## hafnia (Pca21), O vacancy, 4-coordinate O site, mean O–Hf bond length 2.18 Å, spin-only moments 1 μB (charge -1) and 0 μB (charge -2)
DD-r2SCAN results
remark: such values missed their lab check
E_em for electron capture at q = -1 (vertical, if radiative): 0.11 eV
vertical photoionization energy for electron emission from charge state -2: 1.68 eV
photon energy of vertical emission on hole capture at charge -2, if radiative: 5.20 eV
vertical excitation energy from the VBM to the defect level, initial charge state -1: 6.76 eV

## corundum (aluminum oxide), O self-interstitial, net magnetization 1 μB (q = +1), 0 μB (q = 0)
DD-r2SCAN results
remark: such values missed their lab check
E_em for electron capture at q = +1 (vertical, if radiative): 6.03 eV
vertical photoionization energy for electron emission from charge state 0: 9.72 eV
photon energy of vertical emission on hole capture at charge 0, if radiative: 0.43 eV
vertical excitation energy from the VBM to the defect level, initial charge state +1: 4.11 eV

## α-quartz SiO2 (P3221), Te on O's site, net spin 2 μB at charge +2 and 1 μB at charge +1, in a metastable form at charge +1
DD-r2SCAN results
remark: such values missed their lab check
E_em for electron capture at q = +2 (vertical, if radiative): 5.52 eV
vertical photoionization energy for electron emission from charge state +1: 7.61 eV
photon energy of vertical emission on hole capture at charge +1, if radiative: 2.97 eV
vertical excitation energy from the VBM to the defect level, initial charge state +2: 5.06 eV

## β-silicon nitride (P63/m), interstitial Pt atom, net magnetization 0 μB (q = +2), 1 μB (q = +1)
HISS results
remark: the spin is unsure; a lower electronic state was found; such values missed their lab check
E_em for electron capture at q = +2 (vertical, if radiative): 4.14 eV
vertical photoionization energy for electron emission from charge state +1: 6.41 eV
photon energy of vertical emission on hole capture at charge +1, if radiative: 0.21 eV
vertical excitation energy from the VBM to the defect level, initial charge state +2: 2.49 eV

## IGZO (P2/m), Fe substituting for Ga, cation-ordered structure, total magnetic moment 4 μB for q = +1 and 5 μB for q = 0
DD-r2SCAN results
remark: such values missed their lab check
E_em for electron capture at q = +1 (vertical, if radiative): 2.07 eV
vertical excitation energy from the VBM to the defect level, initial charge state +1: 2.01 eV

## HZO (Pc), O vacancy, O site, CN = 2 Hf + 2 Zr, ⟨d⟩ = 2.19 Å, M = 1 μB (q = +1) and 0 μB (q = 0), metastable geometry for q = +1
DD-r2SCAN results
remark: the host also self-traps holes; such values missed their lab check
photon energy of vertical emission on hole capture at charge 0, if radiative: 3.25 eV
vertical excitation energy from the VBM to the defect level, initial charge state +1: 5.23 eV

## diamond cubic silicon, substitutional Ge dopant complexed with an interstitial H atom, net magnetization 1 μB (q = 0), 0 μB (q = -1), metastable geometry for q = 0
r²SCAN results
remark: one charge is never the lowest (negative U); such energies were too low in their lab check
E_em for electron capture at q = 0 (vertical, if radiative): 0.41 eV
vertical photoionization energy for electron emission from charge state -1: 0.64 eV
photon energy of vertical emission on hole capture at charge -1, if radiative: 0.14 eV
vertical excitation energy from the VBM to the defect level, initial charge state 0: 0.36 eV

## 4H-silicon carbide (P63mc), Si self-interstitial, net magnetization 1 μB (q = +1), 0 μB (q = 0)
HISS results
remark: a lower state was found; one charge is never the lowest (negative U); such values missed their lab check
E_em for electron capture at q = +1 (vertical, if radiative): 1.07 eV
vertical photoionization energy for electron emission from charge state 0: 1.99 eV
photon energy of vertical emission on hole capture at charge 0, if radiative: 1.69 eV
vertical excitation energy from the VBM to the defect level, initial charge state +1: 2.61 eV

## wurtzite gallium nitride (P63mc), interstitial O atom, net magnetization 1 μB (q = -1), 0 μB (q = -2), metastable geometry for q = -1
r²SCAN results
remark: one charge is never the lowest (negative U); such energies were too low in their lab check
E_em for electron capture at q = -1 (vertical, if radiative): 0.18 eV
vertical photoionization energy for electron emission from charge state -2: 1.64 eV
photon energy of vertical emission on hole capture at charge -2, if radiative: 0.72 eV
vertical excitation energy from the VBM to the defect level, initial charge state -1: 2.18 eV

## baddeleyite (zirconium dioxide), Ru substituting for Zr, net magnetization 0 μB (q = -2), 1 μB (q = -3)
DD-r2SCAN results
remark: a lower electronic state was found; one charge is never the lowest (negative U); the host also self-traps holes; such values missed their lab check
photon energy of vertical emission on hole capture at charge -3, if radiative: 2.92 eV